First-principles data

Formula & Space group & Theory & Result \\
\hline
NbRuN2Br2 & P-6m2 & DFT (PBE) & net moment 0.59 μB/atom \\
orthorhombic ordered Sr5Ge1.5Si1.5 & F222, no. 22 & PET-OMAD-S (machine-learned potential) & shear modulus (Hill average) 16.07 GPa; Young's modulus (Hill average) 39.60 GPa \\